In-Zn-O in the amorphous phase (In:Zn at. ratio 5:1), In atom (bonded to 4 O at 2.07 to 2.13 Å), sample 2, generated by quenching, no defect introduced
functional: LAK on r2SCAN geometries
remark: such values missed their lab check, which had only other elements; a learned potential made the glass
quadrupole coupling C_Q of ¹¹⁵In: 132 MHz

amorphous In-Ga-Zn-O (In:Ga:Zn = 2:1:1), In atom (bonded to 5 O; 3.78 Å from the defect) at an O vacancy holding one H (charge +1; as H on metal; the missing O was bonded to 1 In, 1 Ga and 1 Zn; nearest metals Ga at 1.8 Å, In at 2.3 Å, Zn at 2.6 Å, Ga at 3.3 Å and Zn at 3.5 Å)
functional: HSE06 on r2SCAN geometries
remark: such values missed their lab check, which had only other elements; a learned potential made the glass
quadrupole coupling C_Q of ¹¹⁵In: 195 MHz

a-InGaZnO4 (low density, 4.75 g/cc), In atom (bonded to 5 O at 2.03 to 2.26 Å), sample 8, generated by quenching, no defect introduced
functional: r2SCAN
remark: such values missed their lab check, which had only other elements; a learned potential made the glass
quadrupole coupling C_Q of ¹¹⁵In: 224 MHz
field-gradient asymmetry η: 0.78

amorphous In-Ga-Zn oxide (In:Ga:Zn = 3:1:2), In atom (bonded to 6 O at 2.15 to 2.29 Å), defect-free, quenched sample 3
functional: r2SCAN
remark: such values missed their lab check, which had only other elements; a learned potential made the glass
quadrupole coupling C_Q of ¹¹⁵In: -126 MHz
field-gradient asymmetry η: 0.81

amorphous In-Ga oxide (In:Ga = 3:1), In atom (bonded to 5 O; 3.63 Å from the defect) at an O vacancy holding two H (charge 0; as two H on metals; the missing O was bonded to 3 In; nearest metals In at 1.9 Å, In at 2.1 Å, In at 2.1 Å, In at 3.7 Å and In at 3.7 Å)
functional: LAK on r2SCAN geometries
remark: such values missed their lab check, which had only other elements; a learned potential made the glass
quadrupole coupling C_Q of ¹¹⁵In: -277 MHz

amorphous In-Ga-Zn-O (In:Ga:Zn = 4:1:1), In atom (bonded to 5 O at 2.02 to 2.25 Å), sample 2, generated by quenching, no defect introduced
functional: LAK on r2SCAN geometries
remark: such values missed their lab check, which had only other elements; a learned potential made the glass
quadrupole coupling C_Q of ¹¹⁵In: -198 MHz

amorphous In2O3, In atom (bonded to 5 O at 2.04 to 2.21 Å), defect-free, quenched sample 2
functional: r2SCAN with semicore states
remark: such values missed their lab check, which had only other elements; a learned potential made the glass
quadrupole coupling C_Q of ¹¹⁵In: -92 MHz

In-Ga-O in the amorphous phase (In:Ga at. ratio 2:1), In atom (bonded to 6 O; 3.35 Å from the defect) at interstitial H (charge -1; as H on metal; nearest metals Ga at 1.8 Å, In at 1.8 Å, In at 2.9 Å, Ga at 3.0 Å and Ga at 3.3 Å)
functional: LAK on r2SCAN geometries
remark: such values missed their lab check, which had only other elements; a learned potential made the glass; usually not the lowest form at this charge
quadrupole coupling C_Q of ¹¹⁵In: 184 MHz

amorphous In-Ga-Zn-O (In:Ga:Zn = 4:2:3), In atom (bonded to 5 O at 2.07 to 2.23 Å), sample 1, generated by quenching, no defect introduced
functional: LAK on r2SCAN geometries
remark: such values missed their lab check, which had only other elements; a learned potential made the glass
quadrupole coupling C_Q of ¹¹⁵In: 189 MHz

amorphous In-Ga-Zn-O (In:Ga:Zn = 3:1:1), In atom (bonded to 5 O; 3.10 Å from the defect) at interstitial H (charge -1; as H on metal; nearest metals Zn at 1.7 Å, In at 1.9 Å, Zn at 2.5 Å, Ga at 3.0 Å and In at 3.1 Å)
functional: LAK on r2SCAN geometries
remark: such values missed their lab check, which had only other elements; a learned potential made the glass; usually not the lowest form at this charge
quadrupole coupling C_Q of ¹¹⁵In: -240 MHz

amorphous In-Ga-Zn oxide (In:Ga:Zn = 1:2:1), In atom (bonded to 5 O and 1 H; to 5 O without the defect; 2.44 Å from the defect) at interstitial H (charge -1; as H on metal; nearest metals Ga at 1.7 Å, In at 2.1 Å, In at 2.4 Å, Zn at 2.8 Å and In at 3.0 Å)
functional: r2SCAN
remark: such values missed their lab check, which had only other elements; a learned potential made the glass; usually not the lowest form at this charge; includes a lasting rearrangement of the glass
quadrupole coupling C_Q of ¹¹⁵In: 231 MHz
field-gradient asymmetry η: 0.51

In-Zn-O in the amorphous phase (In:Zn at. ratio 1:1), In atom (bonded to 5 O; 3.05 Å from the defect) at interstitial H (charge -1; as a hydroxyl; nearest metals In at 2.6 Å, In at 2.6 Å, Zn at 2.7 Å, In at 2.7 Å and Zn at 2.7 Å)
functional: r2SCAN
remark: such values missed their lab check, which had only other elements; a learned potential made the glass; the structure isn't a minimum in HSE06; it may ionize in a larger cell; metals trap two of the electrons, and in HSE06 such forms are almost never as stable as charge +1; includes a lasting rearrangement of the glass
quadrupole coupling C_Q of ¹¹⁵In: -302 MHz
field-gradient asymmetry η: 0.47

In-Zn-O in the amorphous phase (In:Zn at. ratio 1:5), In atom (bonded to 5 O; 2.66 Å from the defect) at an O vacancy holding two H (charge +2; as one H on metal and a hydroxyl; the missing O was bonded to 3 In; nearest metals In at 2.1 Å, In at 2.2 Å, In at 2.9 Å, Zn at 3.5 Å and In at 3.6 Å)
functional: r2SCAN
remark: such values missed their lab check, which had only other elements; a learned potential made the glass
quadrupole coupling C_Q of ¹¹⁵In: -279 MHz
field-gradient asymmetry η: 0.63